Calculated properties

At the DFT (r2SCAN) level, Sc6Bi3SbTe2 (space group #5) shows a density of states within about 0.4 eV of the Fermi energy of 0.485 states/eV per atom and a mixing energy relative to Sc3Sb2Te and Sc3Bi2Te in the C2/c structure of -0.133 meV per atom.
At the hybrid DFT (HSE06) level, a neutral Li interstitial in UOSe (space group #129) (24 atoms per supercell, pure elements as reference) (remark: doubtful: it includes the strain energy of another functional's geometry) shows a ΔE_f of -0.32 eV.
According to DFT (r2SCAN), RaIrPtSe5O (space group #1) has a density of states within about 0.4 eV of the Fermi energy of 0.607 states/eV per atom.
According to DFT-PBEsol, ordered W0.25Mo0.75C (space group #31) has a compression modulus of 382 GPa.
According to AM05, a neutral C interstitial in Ti3B2 (space group #127) (30-site supercell, μ_B at the B-rich limit) (remark: doubtful: it includes the strain energy of another functional's geometry) has a ΔE_f of -0.25 eV.
According to EV93, TlCdF2Br (space group P4mm) (remark: doubtful) has an effective mass of electrons of 1.22 m₀.
At the HSE06+BSE level, a 2D sheet of PtSe2 (space group #166) (number of layers: 1) shows a lowest direct exciton binding energy of 0.494 eV and a lowest dipole-allowed exciton energy of 1.679 eV.
According to hybrid DFT (HSE06), RbK2H2F (space group I4/mmm) has a calculated largest E_g near the Fermi energy of 4.892 eV and a calculated energy gap between occupied and unoccupied states of 4.892 eV.
At the hybrid DFT (HSE06) level, Ga substituting for Sb (6-fold site) in Sb4Te3 (space group #166) (1 of 16 replaced) (remark: doubtful) shows a calculated energy gap between occupied and unoccupied states of 0.000 eV.
According to r2SCAN+D4, SrZnBiH (space group #156) has a formation energy of -0.63 eV per atom.
At the DFT (r2SCAN) level, Pd substituting for Ni (site 3 of 3) in LaY2Ni9 (space group #12) (1 of 27 replaced) shows a lattice constant a of 8.706 Å, a cell parameter along the b axis of 4.964 Å, a c of 8.600 Å, an average distance from the dopant site to its 7 nearest neighbors of 2.584 Å and a change in average atomic volume of 1.095 %.
According to DFT-PBEsol, a CaPtCuGa2(1 0 0) slab (space group #129) (4.3 Å thin film) (remark: doubtful: the cells may differ in a second way, such as a distortion that only some of them made, so their differences needn't come from the stated change) has a density of states within about 0.2 eV of the Fermi energy of 0.565 states/eV per atom.
At the PET-OMat-S (machine-learned potential) level, a neutral Sc vacancy (site 2 of 3) in Sc2InN3 (space group #47) (48 atoms per supercell, pure elements as reference) shows a ΔE_f of 8.33 eV.
At the DFT-PBEsol level, Y substituting for Gd in Mg3Gd (space group Fm-3m) (1 in 8) (remark: not the ground state) shows a lattice constant a of 7.277 Å, an average distance from the dopant site to its 8 nearest neighbors of 3.147 Å and a change in average atomic volume of -0.118 %.
At the DFT (r2SCAN) level, a neutral S vacancy in ordered In0.5Ga0.5S0.5Se0.5 (space group #31) (32-atom host supercell) shows a calculated largest E_g near the Fermi energy of 0.717 eV and a calculated energy gap between occupied and unoccupied states of 0.717 eV.
At the DFT (r2SCAN) level, a neutral native Bi interstitial in Y6PdBi2 (space group #157) (27 atoms per supercell, pure elements as reference) (remark: doubtful: a label or description may not fit the structure that was computed) shows a ΔE_f of -0.14 eV.
According to DFT (r2SCAN), MnIr3Al2 (space group #164) has a density of states within about 0.2 eV of the Fermi energy of 0.306 states/eV per atom, a spin polarization ratio near the Fermi energy of 61.92 %, a G_H of 125.7 GPa, a Hill-averaged Young's modulus of 320.8 GPa, an elastic constant C11 of 420.6 GPa and an elastic constant C12 of 162.7 GPa.
According to DFT-PBEsol, an Y3NbRu4(1 1 0) slab (space group #123) (11.6 Å thin film) has a density of states within about 0.2 eV of the Fermi energy of 0.777 states/eV per atom.
At the DFT (r2SCAN) level, Ba2Sr2O3 (space group Cmm2) shows a hole effective mass m_h* harmonically averaged over directions of 0.935 m₀, a G_H of 11.78 GPa, a Hill-averaged Young's modulus of 32.10 GPa, a mixing energy relative to Ba4O3 and Sr4O3 in the P-43m structure of 9.776 meV per atom, a Poisson's ratio (Voigt–Reuss–Hill average) of 0.362 and a longitudinal wave speed c_L in a polycrystal of 3.668 km s⁻¹.
At the DFT-PBEsol level, La substituting for Ba in BaH2Sn2O4 (space group #11) (1 of 4 replaced) (remark: doubtful) shows a total spin magnetic moment of the cell of 0.246 μ_B and a max. atomic spin moment m_s of 0.007 μ_B.
According to DD-r2SCANH, LaTaO4 (space group #36) has a calculated largest E_g near the Fermi energy of 5.725 eV and a calculated energy gap between occupied and unoccupied states of 5.725 eV.
At the DFT-PBEsol level, a CrSnO4(1 0 0) slab (space group #119) (5.7 Å thin film) shows a density of states within about 0.2 eV of the Fermi energy of 0.358 states/eV per atom, a spin polarization ratio near the Fermi energy of 100 % and a max. atomic spin moment m_s of 1.830 μ_B.
At the DFT-PBEsol level, Rh5Zn4Si (space group #123) shows a density of states within about 0.2 eV of the Fermi energy of 0.424 states/eV per atom.
At the DFT (r2SCAN) level, LaCu2P2 (space group #129) shows a lattice constant a of 4.246 Å, a c of 9.311 Å, a crystallographic density D_x of 6.487 g/cm3, a mean nearest-neighbour (NN) spacing of 2.527 Å and a shortest interatomic contact of 2.340 Å.
According to PET-OMat-S (machine-learned potential), a neutral In vacancy (next to 4 In and 8 Ir) in Ir5In3 (space group #65) (32-site supercell, μ_In at the In-rich limit) has a ΔE_f of 1.69 eV.
According to vdW-DF2, Si substituting for Ge (next to 1 Ni, 3 Ru and 5 Ti) in Ti2RuNiGe2 (space group #31) (1 of 8 replaced) (remark: doubtful: it includes the strain energy of another functional's geometry) has a substitution energy of -0.85 eV.
At the PET-OMat-S (machine-learned potential) level, V4CoNi4 (space group I4/mmm) shows an elastic constant C44 of 92.02 GPa, a maximum phonon frequency at Γ (simulation cell) of 303.7 1/cm, a mixing energy relative to V4Co5 and V4Ni5 in the I4/mmm structure of 8.561 meV per atom, a Poisson's ratio (Voigt–Reuss–Hill average) of 0.364, a longitudinal wave speed c_L in a polycrystal of 5.975 km s⁻¹ and a shear sound speed (polycrystalline) of 2.760 km s⁻¹.
At the HISS+SOC level, an YMoN3(1 1 0) slab (space group #11) (11.9 Å thin film) shows a calculated minimum direct band gap of 2.948 eV.
According to hybrid DFT (HSE06), a neutral Ga vacancy (site 2 of 2) in ZnGa3Al12 (space group #123) (32-atom host supercell) has a density of states within about 0.4 eV of the Fermi energy of 0.357 states/eV per atom.
According to hybrid DFT (HSE06), a neutral In vacancy in Ca3Pd2In3Ge (space group #157) (27-atom host supercell) has a density of states within about 0.4 eV of the Fermi energy of 0.350 states/eV per atom.
According to DFT (LDA), a Mn5Rh(10-10) slab (space group #189) (3.8 Å thin film) (remark: doubtful: the cells may differ in a second way, such as a distortion that only some of them made, so their differences needn't come from the stated change) has a net magnetic moment μ of 2.59 Bohr magnetons per atom.
At the SevenNet-l3i5+D3(BJ) (machine-learned potential) level, a neutral Al vacancy in AlPO4 (space group Cmcm) (48-atom cell, from the pure elements) shows a ΔE_f of 11.52 eV.